{"compound": "[Cu(C3H4N2)3]+ in water", "system": "trigonal planar, singlet, ligand bound by 3 ring N, protonated at ring N ×3; ligand, in any protonation state: imidazole", "method": "ωB97M-V/SMD//B3LYP-D4 with no outer waters", "Cu–N(ring) WBI": 0.18}